Calculated properties

DFT-r2SCAN gives the point defect V$_\text{Cu}$[0] (site 5 of 5) in Cu$_{14}$ZnIn [P4/mmm] (32-site supercell) an average outward displacement of the defect's nearest neighbors of -0.019 angstrom and a largest atomic shift in the host crystal of 0.183 angstrom.

MACE-MPA-0 (machine-learned potential) predicts that Sr$_2$CaAs$_2$O$_8$ [R-3m] has a mean atomic volume of 14 Å^3/atom.